crystal  system  method  remark  shortest Si–Ni bond length [angstrom]  largest bond length d(Si–Ni) [angstrom]  bonded Si–Si distance [angstrom]  Si(surface)-C(adsorbate) bond distance [angstrom]
bare NiSi(010), in the setting Pnma, whose b is the shortest axis  surface Si atom (bonded to 4 Ni and Si, and to C of the adsorbate; 0.2 Å above the adsorbate-free surface's top heavy atom) beside reacted CH2F2 (split into CH2F (on Si) and F (on Si)), coverage 0.89 per nm²  r2SCAN+rVV10  the thin slab distorts; the surface is metastable, as it has a lower form; other products may be lower  2.29  2.46  2.48  1.91